{"formula": "GaAlAsP", "sg": "Pmc21", "xc": "MACE-MPA-0 (machine-learned potential)", "formation energy [eV per atom]": -0.47}
{"formula": "Sn2TiSiO8", "sg": "Immm", "xc": "SevenNet-l3i5 (machine-learned potential)", "formation energy [eV per atom]": -2.14}
{"formula": "SnGeSb2Te5", "sg": "Cm", "xc": "r2SCAN meta-GGA", "formation energy [eV per atom]": -0.10}
{"formula": "WS2 (tungsten disulfide)", "sg": "P63/mmc", "case": "ultrathin sheet, 1 layer", "xc": "DFT-LDA", "remark": "doubtful: it includes the strain energy of another functional's geometry", "formation energy [eV per atom]": -1.00}